Simulation summary

- vacuum-separated ZrO2 (100) slab containing 8 cation planes and constructed from the tetragonal structure (space group P42/nmc), indexed to lattice parameters 3.6, 3.6 and 5.2 Å, peroxo groups on both faces, from 1 added O per 37 Å² cell on each: HSE06 on r²SCAN+rVV10 geometries (remark: not checked against measurements; it may have no barrier to the lower form; only metastable) surface energy σ (mean of both faces, relative to the crystal and free O2 at 0 K) 1.59 J/m², relative energy (references: bulk monoclinic P21/c and free O2, 0 K) 561.0 meV per cation, magnitude of the vacuum-level offset between the two faces 0.00 eV
- IrSi(101) surface [No. 62], outer planes as cut: Si/Si/Si/Si at depths of 0.0/0.5/1.5/2.1 Å, axes: 5.6 × 3.3 × 6.3 Å: optB88-vdW//rev-vdW-DF2 (remark: not checked against measurements; the surface reconstructs far from this termination) surface energy σ (at mid-range chemical potentials) 2.92 J/m²